xenotime O4PTm; revPBE+D3 (remark: the highest of several in any direction); LO phonon frequency at Γ 1161 cm⁻¹
CrO6Sc3 (space group R-3); DFT (PBE) (remark: the highest of several in any direction); LO phonon frequency at Γ 692 cm⁻¹
Na2O7Ti3 (space group P2_1/m); revPBE+D3 (remark: the highest of several in any direction); LO phonon frequency at Γ 941 cm⁻¹
perovskite CoF3Rb; PBE+D3 (remark: the highest of several); LO phonon frequency at Γ 431 cm⁻¹
tetragonal Na3PS4; BLYP (remark: the highest of several in any direction); LO phonon frequency at Γ 514 cm⁻¹
Ca12Al14O33 (space group I-4); r2SCANh (remark: the highest of several in any direction); LO phonon frequency at Γ 945 cm⁻¹
delafossite LaCuO2 (space group R-3m); r2SCAN0 (remark: the highest of several in any direction); LO phonon frequency at Γ 719 cm⁻¹
xenotime HoO4P; DFT (r2SCAN) (remark: the highest of several in any direction); LO phonon frequency at Γ 1189 cm⁻¹
calomel (ClHg); r2SCAN0 (remark: the highest of several in any direction); LO phonon frequency at Γ 297 cm⁻¹
delafossite CuInO2 (space group R-3m); r2SCAN+D3 (remark: the highest of several in any direction); LO phonon frequency at Γ 724 cm⁻¹
rutile SnO2 (space group P42/mnm); DFT (LDA) (remark: the highest of several in any direction); LO phonon frequency at Γ 733 cm⁻¹
tetragonal BaMoO4; PBE+U (remark: the highest of several in any direction); LO phonon frequency at Γ 881 cm⁻¹